| compound | symmetry | case | theory | result |
|---|---|---|---|---|
| Li3AsO4 | Pmn21, #31 | neutral O vacancy defect, O-rich growth conditions | PBE0 | defect formation energy 3.35 eV |
| scandium technetium silicide Sc2Tc3Si4 | P21/c, #14 | B interstitial | r²SCAN | binding energy of one added B atom -0.66 eV; volume that one added B atom takes up 7.2 Å³; change of the cell's net moment with one B atom added 0.00 μB |
| iron palladium antimonide FePdSb6 | Pn-3, #201 | - | r²SCAN | energy of formation -0.15 eV per atom |
| bismuth iridium oxide BiIr2O6 | P-31m, #162 | (0001) slab | r²SCAN+rVV10 | work function 4.41 eV |